DFT results

crystal & case & method & remark & stable charge state for E$_{F}$ from E$_{V}$ to E$_{C}$ in SnO [e] \\
\hline
vacant oxygen site near the boundary between (001)-oriented SnO and its amorphous Al$_{2}$O$_{3}$ overlayer & depth in a-Al$_{2}$O$_{3}$ = 1.1 Å, relative to interface 1 & r²SCAN+rVV10 & one site in one model; shallow levels aren't counted & 0.00 \\